Calculated properties

With GGA-PBEsol, we obtain for the Ag-Cu compound Ag8Cu [P-1, #2] an incompressibility of 123 GPa.
Calculations on Bi replacing Ti (BiTi) in CsCl-type TiCo (1 out of 16) with MS1 yield a near-Fermi-level density of states (DOS, window half-width ≈ 0.4 eV) of 0.565 states/eV per atom, a near-EF spin polarization of 59.29 %, a net magnetic moment of the simulation cell (spin only) of 15.84 Bohr magnetons and a largest atomic spin magnetic moment of 1.432 Bohr magnetons.
Calculations on Li replacing vanadium (Li_V) in magnesium vanadium oxide (MgV2O4) [I4_1/amd, #141] (1 out of 8) with GGA-PBEsol yield a near-Fermi-level density of states (DOS, window half-width ≈ 0.4 eV) of 0.419 states/eV per atom, a near-EF spin polarization of 52.46 %, a net magnetic moment of the simulation cell (spin only) of 3.967 Bohr magnetons and a largest atomic spin magnetic moment of 1.489 Bohr magnetons.
With HSE, we obtain for Ge replacing Al (GeAl) in cubic Laves phase LaAl2 (1 out of 16) an energy of substitution of -0.23 eV.
Calculations on the (0 0 1) face of Sn3TeSe3 [P2_1/m, #11] (11.6-Å-thick slab) with MACE-MPA-0 (machine-learned potential) yield a surface energy per unit area of 0.13 J/m2.
Calculations on C replacing N (CN) (site 1 of 2) in zirconium nitride (Zr4N3) [P-1, #2] (1 out of 12) with r²SCAN yield a near-Fermi-level density of states (DOS, window half-width ≈ 0.4 eV) of 0.357 states/eV per atom.
With r²SCAN+D3(BJ)-ATM+SOC, we obtain for Y2Sc4As3Te3 [P-1] (remark: doubtful: it includes the strain energy of another functional's geometry) a formation energy per atom of -1.62 eV/atom.
Calculations on TiRhZn [P-3m1] with GGA-PBEsol yield a lowest q = 0 optical phonon frequency ν_opt (minus sign if imaginary) of 104.9 cm⁻¹.
Calculations on a neutral O monovacancy (v_O) (site 3 of 5) in Ni2VPO7 [Cm, #8] (33-atom simulation cell) with AM05+U yield a net magnetic moment of the simulation cell (spin only) of 12 Bohr magnetons and a largest atomic spin magnetic moment of 1.803 Bohr magnetons.
With GGA-PBEsol, we obtain for AgZn2BO4 [I222, #23] a directionally averaged hole effective mass (harmonic mean) of 1.420 m₀.
Calculations on Ge replacing Sn (GeSn) in mercury tin arsenide (HgSnAs2) [I-42d, #122] (1 out of 8) with BEEF-vdW (remark: doubtful: it includes the strain energy of another functional's geometry) yield an energy of substitution of 0.23 eV.
With HSE, we obtain for the Ta-Cr compound Ta2Cr [I4/mmm, #139] a theoretical bandgap energy of 0.00 eV.
With HSE, we obtain for LiSrBi [P4/nmm] an isotropic shear modulus μ (Hill approximation) of 22.93 GPa, a modulus of elasticity (Hill average) of 55.41 GPa, a second-order elastic constant C11 of 69.09 GPa, a second-order elastic constant C12 of 11.98 GPa, a second-order elastic constant C13 of 21.04 GPa and a second-order elastic constant C33 of 42.51 GPa.
With HISS, we obtain for the (100) surface of Ir8Cu [I4/mmm] (8.1 Å film) a work function φ of 4.45 eV.
Calculations on In4Ga4N7As [Pm] with HSE yield a near-Fermi-level density of states (DOS, window half-width ≈ 0.4 eV) of 0.045 states/eV per atom.
With GGA-PBEsol, we obtain for BaCa3W2O6F8 [P1, #1] (remark: doubtful: the cell and its end members may not have kept one structure) an enthalpy of mixing ΔH_mix from the Cc end members Ba2WO3F4 and Ca2WO3F4 of -11.54 meV/atom.
Calculations on a neutral C interstitial defect (C_i) in Hf-Zr-Zn compound HfZr12Zn3 [P4/mmm, #123] (32-atom simulation cell) with HSE yield a near-Fermi-level density of states (DOS, window half-width ≈ 0.4 eV) of 0.749 states/eV per atom.
With r²SCAN, we obtain for the Ta-Mo-Co compound Ta2MoCo [P4/mmm, #123] an a of 3.176 Å, a unit cell dimension c of 6.115 Å, a calculated density of 13.91 g/cm^3, an average nearest-neighbor distance ⟨dNN⟩ of 2.706 Å and a smallest interatomic separation of 2.694 Å.
With HSE12+SOC, we obtain for the (1 1 0) face of Zr-Pt-Pd-In compound ZrPtPdIn [F-43m, #216] (9.3-Å-thick slab) a work function φ of 4.01 eV.
Calculations on the (1 1 0) face of Heusler TiFe2Si (9.9-Å-thick slab) with LDA yield a work function φ of 4.70 eV.
With GGA-PBEsol, we obtain for a neutral Hg-on-Sr antisite in SrHgO2 [R-3m] (28-atom cell) a mean outward displacement of first-shell atoms from the defect site of -0.066 Å and a largest host-atom relaxation distance of 0.071 Å.
Calculations on Hg replacing Zn (HgZn) in Ti-W-Zn compound Ti3WZn2 [P4/mmm, #123] (1 out of 8) with r²SCAN+rVV10 yield an energy of substitution of 0.25 eV.
With GGA-PBEsol, we obtain for a neutral Ag-on-Al antisite (site 1 of 3) in YAg7Al5 [C2] (26-atom cell, from the pure elements) a defect formation enthalpy ΔHf of -0.05 eV.
Calculations on Ni replacing Pt (NiPt) (4-fold site) in Y-Pt-Au-Al compound Y2Pt3AuAl4 [P-4m2, #115] (1 out of 12) with PET-OMat-S (machine-learned potential) yield an energy of substitution of 1.22 eV.
Calculations on a neutral C monovacancy (VC) in Sc2CS [R-3m, #166] (28-atom supercell, elemental reference states) with r²SCAN yield a defect formation enthalpy ΔHf of 1.53 eV.
Calculations on the (10-10) face of Sr-Mg compound Sr5Mg [R32, #155] (6.0-Å-thick slab) with GGA-PBEsol yield a work function φ of 2.56 eV.
Calculations on SrPd2Ga [P63/mmc] with HSEsol yield a near-Fermi-level density of states (DOS, window half-width ≈ 0.2 eV) of 0.392 states/eV per atom.
Calculations on N substituting for O (4-fold site) in LiScSi2O6 [C2/c] (1 in 24) with r²SCAN yield a net magnetic moment of the simulation cell (spin only) of 1 Bohr magnetons and a largest atomic spin magnetic moment of 0.597 Bohr magnetons.
With GGA-PBEsol, we obtain for the (1 0 0) face of manganese platinum silicide (MnPt7Si2) [I4/mmm, #139] (5.9-Å-thick slab) (remark: not the ground state) a near-Fermi-level density of states (DOS, window half-width ≈ 0.2 eV) of 0.607 states/eV per atom, a near-EF spin polarization of 11.87 % and a largest atomic spin magnetic moment of 4.066 Bohr magnetons.
Calculations on the (0 1 0) face of iron bismuth fluoride (FeBi2F8) [C2/m, #12] (11.0-Å-thick slab) with HSE yield a conduction band minimum below the vacuum level of 2.79 eV.
With r²SCAN+rVV10, we obtain for N replacing O (NO) (site 1 of 3) in FeSeO4 [Pmn2_1, #31] (6.25% N-doped) (remark: not the ground state) a net magnetic moment of the simulation cell (spin only) of 17 Bohr magnetons and a largest atomic spin magnetic moment of 3.737 Bohr magnetons.
Calculations on a 2D form of NbWS2Se2 [C2/m, #12] (2-layer slab) with mTASK yield a near-Fermi-level density of states (DOS, window half-width ≈ 0.2 eV) of 0.402 states/eV per atom.